First-principles data

GaN(0001) covered with ¾ Cl per top-layer Ga, recoil ejection of Ga from the surface, outward normal recoil of Ga (3 Ga-N, 2 Ga-Cl surface bonds, depth 2.12 Å below the top atom), cell area 1.05 nm², 0 K
functional: r²SCAN molecular dynamics
remark: not checked against measurements
outward kinetic energy left to the GaCl3 once it has escaped (estimated after a recoil of 7.356 eV): 0.39 eV
outward kinetic energy left to the GaCl3 once it has escaped (estimated after a recoil of 7.761 eV): 0.66 eV
outward kinetic energy left to the GaCl3 once it has escaped (estimated after a recoil of 9.471 eV): 2.09 eV
outward kinetic energy left to the GaCl3 once it has escaped (estimated after a recoil of 14.39 eV): 5.17 eV